## stannite-type Cu2HgSnTe4, substitutional S impurity at the Te site (S_Te), 1 in 16
r2SCAN+D3(BJ) results
ΔE_sub: -0.33 eV